DFT results

Within r²SCAN+D3(BJ), P substituting for S (site 2 of 2) in Pt3S2Se2Te2 (space group P3m1) (1 in 8) is found to have a ΔE_sub of 0.07 eV. An Ir-on-Ge substitution (IrGe) in orthorhombic magnesium germanium nitride (site fraction 1/8) was studied in mBEEF (remark: doubtful: it includes the strain energy of another functional's geometry), where its ΔE_sub equals 5.32 eV.